- monoclinic RuPtNi2Ge4 [Pm]: r2SCAN computed band gap 0.0 eV
- trigonal Cd2SeTe [P3m1]: r2SCAN computed band gap 0.7 eV
- CsKAl2F8 [P-4m2], 1 + 1 superlattice: HSE06@PBE computed band gap 8.9 eV
- Al2Ga2N2PAs [Pm], 3 + 3 superlattice: revPBE+D3(BJ) computed band gap 0.0 eV
- In2AlGaPAs3 [R3m], 1 + 1 superlattice: HSE06 computed band gap 0.7 eV
- MoWB8 [Pmmm], 1 + 1 superlattice: r2SCAN computed band gap 0.0 eV
- CoNiAg2Cu4 [P4/mmm], 1 + 1 superlattice: RPBE (remark: not the ground state) computed band gap 0.0 eV
- Sb2SeTe2, nanosheet, two monolayers in the same orientation, tellurium above antimony: PBE+D3 computed band gap 0.4 eV
- BiSbSe3, nanosheet, bilayer, one layer rotated by 180°, Se directly above Sb: vdW-DF-C09 computed band gap 0.5 eV
- HfZrO4 [Pc], 1 + 1 superlattice: GW (G0W0 from PBE) computed band gap 5.6 eV
- WSSe, sheet, two layers, turned 180°, S over Se: LAK computed band gap 1.2 eV
- rhombohedral Sn2STe [R-3m]: r2SCAN computed band gap 0.0 eV
- SnS2, nanosheet, parallel bilayer, S-on-S stacking: r2SCAN+rVV10 computed band gap 1.8 eV
- NbWMo2C2Si2 [P3m1], 2 + 2 superlattice: r2SCAN computed band gap 0.0 eV
- FeSeS [P21212], 2 + 2 superlattice: PBE computed band gap 0.4 eV
- InGaSSe, sheet, two layers, parallel, Se over In: r2SCAN computed band gap 1.7 eV
- monoclinic CdHg2Zn3Se6 [Cm]: PBE0@PBE computed band gap 1.6 eV
- Bi2SeTe2, nanosheet, bilayer, one layer rotated by 180°, Te directly above Se: HSEsol computed band gap 0.9 eV
- GeSb2Te4, nanosheet: HSE06 computed band gap 0.7 eV
- cubic MgTe [Fm-3m]: GW (G0W0 from PBE) computed band gap 1.2 eV; vs observed: MgTe (phase not stated): band gap 3.49 eV
- monoclinic InGaAlAs3 [Pm], 1/1 superlattice: HSE06@PBE computed band gap 1.2 eV
- monoclinic Pd2SnPtTe4 [Pm], 1/1 superlattice: PBE computed band gap 0.0 eV
- rhombohedral AgSn [R-3m]: PBE+D3(BJ) computed band gap 0.0 eV
- orthorhombic RbLaHf2O6 [Amm2]: HSE06@PBE computed band gap 5.5 eV
- orthorhombic InAl3As4 [Amm2]: GW (G0W0 from PBE) computed band gap 1.7 eV
- orthorhombic Nb2TiVSi4 [Pmm2]: PBE computed band gap 0.0 eV
- cubic PbCl2 [Fm-3m]: PBEsol computed band gap 3.2 eV; vs observed: PbCl2 (orthorhombic, Pnma): band gap 4.88 eV (298 K)
- Co3Pd [Imm2]: LDA computed band gap 0.0 eV
- MoSe2, nanosheet, parallel bilayer, Se-on-Se stacking: LDA computed band gap 1.4 eV
- hexagonal Fe2SbTe [P-6m2]: HSE06 computed band gap 0.0 eV
- CuAu-ordered AlGaN2, 1/1 superlattice: GW (G0W0 from PBE) computed band gap 4.3 eV
- MoSSe, sheet, two layers, parallel, Se over S: PBEsol computed band gap 1.0 eV